Calculated properties

Formula & Space group & Case & Theory & Remark & Result \\
\hline
Mg$_{2}$Si$_{3}$ & Pnnm, No. 58 & - & rev-vdW-DF2 & doubtful: the cell isn't fully relaxed & density of states within about 0.2 eV of the Fermi level 0.466 states/eV per atom \\
InSH & P$\bar{6}$m2, No. 187 & - & WC & - & density of states within about 0.2 eV of the Fermi level 0.313 states/eV per atom; mean Fermi velocity 5.402 10⁵ m/s \\
La2CaAl & P4/mmm & - & r2SCAN & - & density of states within about 0.2 eV of the Fermi level 1.372 states/eV per atom; mean Fermi velocity 2.297 10⁵ m/s; Drude plasma energy (in the basal plane) 2.725 eV; resistivity times mean free path, ρλ (mean over directions) 18.68 10⁻¹⁶ Ω m²; resistivity times mean free path, ρλ (in the basal plane) 18.64 10⁻¹⁶ Ω m²; resistivity times mean free path, ρλ (along c) 18.78 10⁻¹⁶ Ω m² \\
HfNbN$_{2}$ & Pmma, No. 51 & - & SCAN & - & density of states within about 0.2 eV of the Fermi level 0.415 states/eV per atom \\
MoRh$_{5}$ & P$\bar{6}$2m, No. 189 & keeping the MoPd$_{5}$ lattice & LDA & - & density of states within about 0.2 eV of the Fermi level 1.163 states/eV per atom \\
ordered WSi$_{0.5}$Ge$_{0.5}$ & Pmmm, No. 47 & - & TPSS & - & density of states within about 0.2 eV of the Fermi level 0.660 states/eV per atom; mean Fermi velocity 6.458 10⁵ m/s \\
BaLaAu2Zn2 & P-3m1 & - & BLYP & - & density of states within about 0.2 eV of the Fermi level 0.637 states/eV per atom \\
body-centered cubic V & - & - & HSE06 & - & density of states within about 0.2 eV of the Fermi level 1.295 states/eV per atom; mean Fermi velocity 5.305 10⁵ m/s \\
MoPt$_{4}$ & I4/m, No. 87 & -0.5% biaxial strain parallel to (001) & mBEEF & - & density of states within about 0.2 eV of the Fermi level 0.874 states/eV per atom; energy relative to the unstrained cell 1.053 meV/atom; mean in-plane stress, positive in tension -2.142 GPa \\
InB$_{3}$PSb$_{3}$ & Pmm2, No. 25 & - & WC & - & density of states within about 0.2 eV of the Fermi level 0.258 states/eV per atom \\
ZrHf$_{2}$B$_{6}$ & P6/mmm, No. 191 & - & r²SCAN-L & - & density of states within about 0.2 eV of the Fermi level 0.095 states/eV per atom \\
W$_{3}$Rh$_{5}$ & Amm2, No. 38 & - & N12 & doubtful: the average over energy may be far from the value at the Fermi level itself, and can even change the other way & density of states within about 0.2 eV of the Fermi level 0.852 states/eV per atom \\
Al4AsS3 & I4/mmm & +1.2% uniaxial strain along [001] & r²SCAN+rVV10 & - & density of states within about 0.2 eV of the Fermi level 0.317 states/eV per atom; energy relative to the unstrained cell 0.901 meV/atom; uniaxial stress, positive in tension 1.349 GPa \\
ZrNbN$_{2}$ & Pmmn, No. 59 & - & optB88-vdW & - & density of states within about 0.2 eV of the Fermi level 0.418 states/eV per atom \\
V$_{3}$S$_{3}$SeTe$_{2}$ & Cm, No. 8 & - & PBEsol+SOC & - & density of states within about 0.2 eV of the Fermi level 0.586 states/eV per atom; largest spin moment on one atom 0.683 μB; largest orbital moment on one atom, in size 0.011 μB \\
V$_{5}$S$_{4}$ & I4/m, No. 87 & - & vdW-DF3-opt1 & - & density of states within about 0.2 eV of the Fermi level 0.618 states/eV per atom \\